formula; case; theory; average distance between the defect N atom and 2 neighboring C atoms [Å]; Si-N bond distance at the defect site [Å]
cubic diamond (C); (Si_C–N_C) defect complex, charge state -1, Cs symmetry; HSE06 at r²SCAN's lattice; 1.378; 1.617